{"compound": "beta-lithium nitridoborate", "system": "Ce-on-Li substitution, Wyckoff position 4e at (0.25, 0.52, 0.5)", "method": "r2SCAN with HSE06 band edges", "remark": "further charges may be stable", "luminescence band width at 300 K for capture of a hole by the defect with charge +1 [eV]": 0.58}
{"compound": "baddeleyite-type hafnium dioxide", "system": "Lu-on-Hf substitution neighboring a N-on-O substitution", "method": "HSE06 hybrid DFT", "remark": "the host may rearrange around Lu_Hf–N_O(+5); Lu_Hf–N_O(+5) may not be converged; the host may rearrange around N_O(+6); N_O(+6) may not be converged", "pairing energy (positive = bound) for Fermi level at the host's own trapped hole's level [eV]": 0.98}
{"compound": "antiperovskite Ba3SnO", "system": "O_i migration, path: the easiest", "method": "r2SCAN+rVV10 on a learned potential's paths", "activation barrier for hopping [eV]": 0.70}
{"compound": "beta-lutetium disilicate", "system": "F-on-O substitution, Wyckoff position 2c at (0, 0, 0.5), growth conditions giving the defect its lowest formation energy", "method": "r2SCAN with HSE06 band edges", "formation energy E_f of the defect with charge +1 for a Fermi level at the top of the valence band [eV]": -2.93, "formation energy E_f of the defect with charge -1 for a Fermi level at the top of the valence band [eV]": 6.95}
{"compound": "CuGaSeS", "space_group": "I2_12_12_1, No. 24", "system": "F-on-S substitution", "method": "HSE06 hybrid DFT", "(+1/−1) defect level above the top of the valence band [eV]": 1.25, "(+1/−1) defect level below the bottom of the conduction band [eV]": 0.49}
{"compound": "Y2ZnSe4", "space_group": "Fd-3m, No. 227", "system": "N-on-Se substitution, growth conditions most conducive to defect formation", "method": "r2SCAN+rVV10 with HSE06 band edges", "formation energy (EF = Eg/2) [eV]": 2.13}
{"compound": "PtZn2Al6", "space_group": "Immm, No. 71", "system": "(001) face, terminated by ZnAl2 over PtAl2", "method": "r2SCAN meta-GGA", "Al surface-atom displacement along the outward normal, referenced to the slab center [angstrom]": -0.03, "Zn surface-atom displacement along the outward normal, referenced to the slab center [angstrom]": 0.12}
{"compound": "C18H32MnN2O8P2", "space_group": "P-1, No. 2", "system": "(001) face, terminated by H (out of HPO) over N (out of H2N), C, H (out of C3H3), C, CH, C, C and 2 H, from the bulk band edges", "method": "HSE06 hybrid DFT", "ionisation energy [eV]": 5.59}